Calculated properties

When mobile holes (h⁺) in elpasolite-type (NH₄)₂NaInF₆ is calculated with r2SCAN+SOC (remark: The holes are so heavy that they may hop rather than move in bands, which the calculation assumes), the S at carrier concentration 1e+18 cm⁻³ and T = 300 K is 885 uV/K, the S at carrier concentration 1e+19 cm⁻³ and T = 300 K is 687 uV/K, the S at carrier concentration 1e+20 cm⁻³ and T = 300 K is 488 uV/K and the S at carrier concentration 1e+21 cm⁻³ and T = 300 K is 290 uV/K.

When Ba₃ZnO₄ [R3̄c, no. 167] (T = 300 K) is calculated with r2SCAN meta-GGA, the lattice thermal conductivity (kL) is 1.9 W/m·K, the lattice thermal conductivity without isotope scattering is 1.9 W/m·K, the lattice thermal conductivity κL for 100 nm grains is 1.6 W/m·K, the lattice contribution to the thermal diffusivity is 0.96 mm²/s, the CV is 1.99 MJ/(m³ K) and the heat-capacity-weighted anharmonic linewidth (% of frequency) is 4.8.